Calculated properties

Within r2SCAN, SnZrO$_{3}$ (#99) (under uniaxial strain of +1% in the [110] direction) is found to have a harmonic mean of the directional hole effective masses of 0.554 m_0.

KHfTe$_{2}$ (#160) was studied in PBEsol, where its E$_{form}$ equals -0.9 eV/atom.

Ti3Ta7 (C2/m) was studied in r²SCAN+rVV10, where its electronic DOS in a window of about ±0.2 eV centered on the Fermi energy equals 1.578 states/eV per atom.

Within MACE-MPA-0 (machine-learned potential), Pd$_{3}$In$_{7}$ (#229) (under uniaxial strain of +2.4% in the [001] direction) is found to have a volume per atom of 22 A^3/atom.

Within LDA, Mg$_{4}$SnSiO$_{8}$ (#156) (under uniaxial strain of +1% in the [1$\bar{1}$00] direction) is found to have a harmonic mean of the directional hole effective masses of 3.340 m_0.

Rb2TaSBr5 (I4mm) was studied in PET-OMAD-S (machine-learned potential), where its B$_{0}$ equals 13 GPa.

LuVPO (#51) (with the lattice vectors of LuVAsO) was studied in HSE06, where its calculated E$_{gap}$ equals 1.3 eV.

Within PBEsol, Nb$_{9}$AsO$_{25}$ (#85) (under uniaxial strain of -1.5% in the [110] direction) is found to have a calculated smallest direct gap of 2.363 eV.

MoNi$_{3}$ (#223) was studied in PBEsol, where its B$_{0}$ equals 253 GPa.

Within HSE12, Li2MgI4 (Cmmm) is found to have a calculated E$_{gap}$ of 4.7 eV.

Within HSE06+D3(BJ), C$_{5}$H$_{4}$N$_{2}$O$_{3}$Se$_{2}$ (#2) is found to have a volume per atom of 12 A^3/atom.

MgCdO$_{2}$ (#123) was studied in PBEsol, where its B$_{0}$ equals 151 GPa.